compound	symmetry	system	functional	remark	result
KRbLiHgF6	P42/mmc	-	SevenNet-0 (machine-learned potential)	-	highest zone-center phonon frequency of the computed cell 377.3 cm⁻¹; total energy with respect to the F4̄3m-ordered phase -1.003 meV/atom
CsRbMgI₄	Cmmm	-	PBEsol	-	highest zone-center phonon frequency of the computed cell 228.5 cm⁻¹; total energy with respect to the I4mm-ordered phase 0.020 meV/atom
Re₃Pb	P4mm	-	MACE-MPA-0 (machine-learned potential)	-	highest zone-center phonon frequency of the computed cell 146.4 cm⁻¹
NaHSe	P4mm	-	rev-vdW-DF2	-	highest zone-center phonon frequency of the computed cell 2274 cm⁻¹; median energy of optical transitions 6.261 eV; ΔE relative to P4/nmm 51.72 meV/atom
Tl₂CdPbS₄	P4₂/mcm	-	SevenNet-0 (machine-learned potential)	-	highest zone-center phonon frequency of the computed cell 282.8 cm⁻¹; total energy with respect to the I4̄2m-ordered phase 28.38 meV/atom
LaCoH₆	R3̄m	-	BLYP	-	highest zone-center phonon frequency of the computed cell 1890 cm⁻¹
Mn2Ag2AsS6	C2/c	-	MACE-MPA-0 (machine-learned potential)	-	highest zone-center phonon frequency of the computed cell 306.7 cm⁻¹
NpNi₂Pb₂	I4/mmm	-	PET-OMat-S (machine-learned potential)	-	highest zone-center phonon frequency of the computed cell 209.2 cm⁻¹
CsRbHgTe	P4222	-	PET-OMAD-S (machine-learned potential)	-	highest zone-center phonon frequency of the computed cell 95.21 cm⁻¹; total energy with respect to the F4̄3m-ordered phase -3.200 meV/atom
Y2NiO4	I4/mmm	-	HISS	-	highest zone-center phonon frequency of the computed cell 875.4 cm⁻¹; largest atomic spin magnetic moment 1.661 μB
CdO	Pnma	on the lattice of HgO	rev-vdW-DF2	-	highest zone-center phonon frequency of the computed cell 530.1 cm⁻¹
PbHg₃Te₄	Cm	-	PET-MAD-S 1.6 (machine-learned potential)	-	highest zone-center phonon frequency of the computed cell 133.0 cm⁻¹
Mo₃IrPtAl₃	P3	P3 order with 58% unlike pairs	MACE-MPA-0 (machine-learned potential)	-	highest zone-center phonon frequency of the computed cell 378.1 cm⁻¹; total energy with respect to the R3-ordered phase -3.230 meV/atom
Li₃AsSSe₃	Amm2	Cm order with 42% unlike pairs	MACE-MPA-0 (machine-learned potential)	doubtful: it relaxed to a cell whose proportions differ from the given one's by over 8%	highest zone-center phonon frequency of the computed cell 419.7 cm⁻¹; ΔE relative to the Cm ordered structure (50% unlike pairs) 128.4 meV/atom
HfSn₂SiO₈	Pmm2	-	SevenNet-0 (machine-learned potential)	-	highest zone-center phonon frequency of the computed cell 820.9 cm⁻¹; total energy with respect to the Immm-ordered phase 26.04 meV/atom
RbLiPtF₆	P3̄1m	-	PBEsol	-	highest zone-center phonon frequency of the computed cell 460.6 cm⁻¹; total energy with respect to the P312-ordered phase 555.9 meV/atom
WPd₃	Pm3̄m	-	PBEsol	-	highest zone-center phonon frequency of the computed cell 207.4 cm⁻¹; Poisson's ratio from the Hill-averaged bulk and shear moduli 0.372; polycrystalline longitudinal sound velocity 4.905 km/s; polycrystalline shear wave velocity 2.216 km/s; Debye temperature from elastic constants 303.9 K
Cs₂BaIrO₄	I4̄m2	-	SevenNet-0 (machine-learned potential)	not the ground state	highest zone-center phonon frequency of the computed cell 708.1 cm⁻¹
VS	Cmcm	on the lattice of VSe	PBEsol	-	highest zone-center phonon frequency of the computed cell 301.7 cm⁻¹; largest atomic spin magnetic moment 2.103 μB
HfPdAgAl	P4̄2m	-	MACE-MPA-0 (machine-learned potential)	-	highest zone-center phonon frequency of the computed cell 242.6 cm⁻¹; total energy with respect to the F4̄3m-ordered phase 5.254 meV/atom
NaZn₂AlSe₄	Aem2	-	PET-OMAD-S (machine-learned potential)	-	highest zone-center phonon frequency of the computed cell 373.9 cm⁻¹; total energy with respect to the I4̄2m-ordered phase 16.87 meV/atom
CsTlTcFCl₅	P4₂mc	-	SevenNet-l3i5 (machine-learned potential)	-	highest zone-center phonon frequency of the computed cell 517.6 cm⁻¹; total energy with respect to the Imm2-ordered phase 0.377 meV/atom
Mg2PdO3	Immm	-	SevenNet-0 (machine-learned potential)	-	highest zone-center phonon frequency of the computed cell 395.3 cm⁻¹
ZrNbCu₂Sn₄	Cm	-	SevenNet-0 (machine-learned potential)	-	highest zone-center phonon frequency of the computed cell 205.1 cm⁻¹; total energy with respect to the P4mm-ordered phase -3.836 meV/atom